We ran DFT (PBEsol) on the (110) surface of Y2PtAl (P4/mmm) (12.5 Å film) and found that its electronic density of states near the Fermi level (within about 0.2 eV) is 0.648 states/eV per atom.
We ran DFT (r2SCAN) on TiCaSb₂ (R3m) and found that its electronic density of states near the Fermi level (within about 0.2 eV) is 0.387 states/eV per atom and its Fermi-surface average of vF is 3.929 10⁵ m/s.